The recoil ejection of Cl from the surface of clean Si(100)-p(2×2) buckled-dimer surface after addition of 1.7 HCl per nm² (kick along the outward normal to the Cl atom, which has 1 Cl-Si bond to the surface and is outermost, 1.18 nm² cell at 0 K) was studied in r2SCAN meta-GGA (remark: Bader's method divides the host's own bonds unreliably), where its mean Bader charge of the Si bonded to it (before the kick) equals 0.67 e.
The recoil ejection of F from the surface of Si0.5Ge0.5(100)-(2×1), with one H on each dimer atom, then modified (added HF: 1.6 per nm²) (kick along the outward normal to the F atom, which has 1 F-Si bond to the surface and lies 0.23 Å below the highest atom, 1.22 nm² cell at 0 K) was studied in r2SCAN meta-GGA (remark: Bader's method divides the host's own bonds unreliably), where its mean Bader charge of the Si bonded to it (before the kick) equals 1.64 e.